First-principles data

Crystal & Space group & Method & Remark & Result \\
\hline
Pd₃TlH (palladium thallium hydride) & No. 221 & DFT (r2SCAN) & - & Pd-projected ⟨ω_ph⟩ 120 cm⁻¹; Tl-projected ⟨ω_ph⟩ 89 cm⁻¹; H-projected ⟨ω_ph⟩ 414 cm⁻¹ \\
MnInGaF₆ (manganese indium gallium fluoride) & No. 149 & r2SCAN+U and HSE06 & signs depend on the cell's orientation & piezoelectric constant e14 0.00 C m⁻²; piezoelectric constant e22 -0.33 C m⁻² \\